Computed values

LDA run on B4N3As [P3m1], C substituting for N (site 2 of 3), 16.7% C finished: density of electronic states g(E) within roughly 0.4 eV on either side of the Fermi level = 0.092 states/eV per atom
PBEsol run on monoclinic hafnium tungsten oxide HfWO4 [Pc] finished: density of electronic states g(E) within roughly 0.4 eV on either side of the Fermi level = 0.362 states/eV per atom